Simulation summary

Within r2SCAN + T-matrix and Boltzmann transport, a Ni_i center in monoclinic hafnium(IV) oxide (space group No. 14) (defect charge +2, conc. 1E20 cm-3, w/o free-carrier scattering, directional avg.) (remark: this method missed its lab check on dopants that give free carriers; the defect's scattering is probably a little low; the host's anharmonic force constants fit less well than usual) is found to have a κL (300 K, massless defect, IFC perturbation only) of 11.3 W m-1 K-1.
Within r2SCAN with semicore states, an O atom (bonded to 2 In, 1 Ga and 1 Zn at 2.03 to 2.21 Å) in amorphous In-Ga-Zn oxide (In:Ga:Zn = 1:4:1) (defect-free, quenched sample 2) (remark: such values missed their lab check; a learned potential made the glass) is found to have a ¹⁷O C_Q of -3.51 MHz.
Within B3LYP-D4/C-PCM, the second intermediate in the aqueous cleavage of the Si-O bond of Si(OSiH3)3-OH (a cluster model of SiO2) by F⁻ with NH4⁺ (3 further explicit waters, etchant at 1 mol/L, its parts already together, associative path; at this point: adduct) is found to have an internuclear distance of the scissile Si–O bond to the leaving group of 1.831 Å, a new Si–F bond length of 1.742 Å and a ∠(new ligand–central atom–leaving group) of 178 °.
Within r2SCAN, an O atom (bonded to 1 In, 1 Ga and 2 Zn; 3.83 Å from the defect) at an O vacancy (charge +2; the missing O was bonded to 1 In, 2 Ga and 1 Zn; nearest metals Zn at 2.3 Å, In at 2.6 Å, Ga at 2.8 Å, Ga at 2.9 Å and Ga at 3.1 Å) in amorphous In-Ga-Zn oxide (In:Ga:Zn = 1:3:6) (remark: not checked against measurements; a learned potential made the glass; without the cell's charged background, about 0.2 eV higher per unit of positive charge; with the core hole its sign may differ) is found to have an initial-state O 1s core-level binding energy shift relative to the O average in the defect-free film of 0.56 eV and a ΔEB(O 1s, initial state) with respect to the same site in the defect-free cell of 0.10 eV.